| Compound | System | Theory | Remark | Initial-state Zn 1s binding energy relative to the average for zinc in the defect-free film [eV] | Defect-induced initial-state shift in the Zn 1s binding energy of the same atom [eV] |
|---|---|---|---|---|---|
| reduced-density amorphous InGaZnO4 (ρ = 5.24 g cm⁻³) | Zn atom (bonded to 5 O; 3.36 Å from the defect) at interstitial H (charge -1; as a hydroxyl; nearest metals Zn at 2.5 Å, In at 2.7 Å, In at 2.7 Å, Zn at 3.1 Å and In at 3.3 Å) | DFT-r2SCAN | not checked against measurements; a learned potential made the glass; it may ionize in a larger cell; metals trap two of the electrons, and in HSE06 such forms are almost never as stable as charge +1; includes a lasting rearrangement of the glass; without the cell's charged background, about 0.2 eV higher per unit of positive charge; with the core hole its sign may differ | -0.02 | 0.21 |